DFT results

1. LaAuGa$_2$ in No. 166, (0001)-plane biaxial strain: -1.5%: DFT (PBEsol) (remark: without LO-TO splitting) highest Γ-point phonon frequency 193 cm^-1
2. Hf$_2$Sn in No. 65, (100)-plane biaxial strain: +2%: r2SCAN meta-GGA (remark: without LO-TO splitting) highest Γ-point phonon frequency 172 cm^-1
3. Ga$_4$P$_2$AsSb in No. 156, +2% axial strain along [1$\bar{1}$00] at fixed cross-section: PET-OMat-S (machine-learned potential) strain energy 3.037 meV per atom, uniaxial stress σ (positive in tension) 2.035 GPa
4. BaPb2N2 in P-3m1: PET-OMAD-S (machine-learned potential) frequency of the lowest Γ-point optical mode (negative values denote imaginary frequencies) 55.72 cm^-1